DFT results

cubic NiAl (nickel monoaluminide) (Pm-3m, No. 221), Ar in an interstitial position, most stable site, Ar next to 4 Ni and 2 Al
functional: DFT-r2SCAN
shortest Ar-Ni distance: 2.12 Å
shortest Ar-Al distance: 2.19 Å
distance of Ar from the nearest ideal Al site: 1.59 Å